Calculated properties

Within HSE06 on r2SCAN geometries, an O atom (bonded to 3 In and 1 Zn; 2.96 Å from the defect) at an O vacancy holding one H (charge +1; as H on metal; the missing O was bonded to 3 In and 1 Ga; nearest metals Ga at 1.9 Å, In at 2.3 Å, In at 2.4 Å, In at 2.5 Å and In at 3.0 Å) in low-density non-crystalline InGaZnO₄ (mass density 5.53 g/cm³) (remark: such values missed their lab check; a learned potential made the glass; the sign means little, as η is near 1) is found to have a NQCC C_Q for ¹⁷O of 1.90 MHz.
Within ωB97X-D3(BJ), the transition state of the gas-phase protolysis Pt(CH3)2(cod) + N2H4 → Pt(NH2NH)(CH3)(cod) + CH4 (singlet path; cod: 1,5-cyclooctadiene) is found to have a breaking Pt–C bond length of 2.46 Å, a MBO of the breaking Pt–C bond of 0.45, a breaking H–N bond length of 1.30 Å, a MBO of the breaking H–N bond of 0.39, a distance between the Pt and N atoms of the bond being made of 2.19 Å and a Mayer bond index for the forming Pt-N bond of 0.46.
Zr at the Si position (Zr_Si) in β-trisilicon tetranitride was studied in G0W0 from r2SCAN + r2SCAN relaxation energies (remark: less sure for a partly filled d or f shell; a charge may not be stable; an unsure finite-size correction; the carriers may be the host's own; the host's gap may be too narrow; not converged with the cell's size; not checked against measurements), where its (2−/4−) charge transition level above the VBM equals 6.05 eV.
Na at the Hf position (Na_Hf) in monoclinic hafnium dioxide (net magnetization 3 μB (q = +2), 2 μB (q = +1)) was studied in r2SCAN + one-dimensional multiphonon theory with HSE06 coupling (remark: the spin is unsure; the same atoms are lower as another defect; one charge would lose its carrier to a band; the host also self-traps holes; from an extrapolated curve; such values missed their lab check badly, and real capture can be far faster), where its direct non-radiative multiphonon capture cross-section for holes at room temperature, defect initially in charge state +1 equals 3.4e-22 cm².